Calculated properties

r2SCAN meta-GGA gives orthorhombic Cu2 S2 Se2 Si1 Zn1 [#42] (ε$_{biax}$ = -1% in the (001) plane) an energy relative to the unstrained cell of 1.225 meV/atom and a mean in-plane stress, positive in tension of -1.025 GPa.

DFT (PBEsol) predicts that monoclinic Cd4 Mg2 S1 Se4 Te1 [#12] (ε$_{biax}$ = -2.25% in the (001) plane) has an energy relative to the unstrained cell of 8.397 meV/atom and a mean in-plane stress, positive in tension of -2.776 GPa.